First-principles data

orthorhombic Ge₃Ni₂PtSi₃ (space group Amm2), P = 16 GPa by PBEsol -> atomic volume 13.2 Å³/atom
CaTl2Se2O8 (space group R-3m), on the lattice of SrTl2Se2O8 by LAK -> hole eff. mass (directional harmonic avg.) 2.080 mₑ
tetragonal Mg₄MnSe₄Te (space group I4̄) by r2SCANh -> net magnetization 0.50 μB/atom
CoNiSi (space group Pnma) by PBEsol -> density of states N(E) averaged over approximately EF ± 0.4 eV 0.789 states/eV per atom
monoclinic O₆Pb₂ScTa (space group P2₁/c) by HSE06 -> ΔHf -2.41 eV per atom
tetragonal GaNi₅Se₂ (space group I4/mmm), biaxial ε∥ = -2%, (001) plane by LDA -> density of states N(E) averaged over approximately EF ± 0.2 eV 0.502 states/eV per atom
In7N2P2Sb3 (space group R3m) by PET-OMat-S (machine-learned potential) -> ΔHf 0.13 eV per atom
tetragonal HfMgP₂Ti₂ (space group I4mm) by SevenNet-0 (machine-learned potential) (remark: without LO-TO splitting) -> highest-frequency Γ mode without LO–TO splitting 325 1/cm
tetragonal FeNi₄Pt₄Ru (space group P4mm), biaxial ε∥ = -0.75%, (110) plane by HSE06 -> net magnetization 0.95 μB/atom
tetragonal BaPdSr₃ (space group I4mm) by HSE03 (remark: without LO-TO splitting) -> highest-frequency Γ mode without LO–TO splitting 124 1/cm
trigonal Al₅CoNi₄ (space group P3m1) by PBEsol -> ΔHf -0.19 eV per atom
monoclinic Mn₂NbS₆ (space group C2/m) by HSE06 -> density of states N(E) averaged over approximately EF ± 0.2 eV 0.200 states/eV per atom, near-EF spin polarization 61.11 %, maximum site-projected spin moment 3.553 Bohr magnetons